Simulation summary

r2SCAN run on three-Ga-backed N dangling-bond trap near the HfO2-on-GaN(0001) interface, 1.2 Å into the GaN from interface 2, the N face, (000-1), of GaN against HfO2, total charge +1, reaction: among the atoms of N-H + H on an anion, a step that breaks N-H and O-H and forms N-H and O-H (remark: one path at one site in one model; not checked against measurements) finished: initial state energy (E_IS) with respect to the isolated neutral DB, gaseous H2 and a hole at the GaN valence band edge = -3.27 eV, energy of the final state with respect to the bare neutral dangling bond, a free H2 molecule and a hole at the GaN valence band maximum = -3.27 eV